Y3Ag2AuMg3 in Amm2; PBEsol (remark: doubtful: the cell and its end members may not have kept one structure); energy of mixing from YAgMg and YAuMg in the P-62m structure 0.501 meV/atom